First-principles data

Calculations on intermetallic CeGa (Cmcm) with r²SCAN yield a modulus of rigidity of 27.4 GPa, a Young's modulus of 68.5 GPa, a transverse contraction ratio of 0.25, a mass per unit volume of 6.61 g/cm^3, a bulk modulus of 46.1 GPa and an AU of 0.94.
Calculations on Sr2CuReO6 (strontium copper rhenium oxide) (C2/m) with HSE06 yield a calculated band gap of 1.1 eV.
With r²SCAN, we obtain for NaV5Se8 (Cm) a total magnetic moment per atom of 0.7 μ_B/atom.
Calculations on Rb2SeS3 (C2/c) with r²SCAN+rVV10 yield a formation enthalpy of -0.8 eV/atom.
Calculations on Rb2CaCd2O4 (rubidium calcium cadmium oxide) (C2/m) with r²SCAN yield an effective mass of electrons of 0.46 m₀.
With r²SCAN+rVV10, we obtain for La2ZnSnBi3 (P-4m2) a bare Drude plasma energy of 3.53 eV, an unscreened plasma energy (minimum over polarisation directions) of 2.21 eV, a lowest plasmon energy of 13.13 eV, a solar absorptivity of the opaque material of 47 %, a luminous transmittance T_lum for a 10 nm thin film of 26 % and a hyperbolic bandwidth of 0.00 eV.
Calculations on YHfN2 (yttrium hafnium nitride) (R-3m) with r²SCAN yield a mean atoms-in-molecules (AIM) charge on Y of 1.78 e, a mean atoms-in-molecules (AIM) charge on Hf of 2.19 e and a mean atoms-in-molecules (AIM) charge on N of -1.99 e.
With r²SCAN with spin–orbit coupling, we obtain for Rb3Ca2I2Cl5 (I4/mmm) a spin-splitting energy ΔE (VB) of 0.00 meV, a coefficient α of the SOC-induced valence-band spin splitting of 0.00 eV Å, a spin-orbit-induced spin splitting in the conduction band of 0.00 meV and a coefficient α of the linear-in-k spin splitting in the conduction band of 0.00 eV Å.